Simulation summary

BaSr5Ga6 [Cm, monoclinic] / DFT (LDA) (remark: doubtful: it includes the strain energy of another functional's geometry) / mixing energy relative to BaGa and SrGa in the R-3m structure 1.659 meV atom⁻¹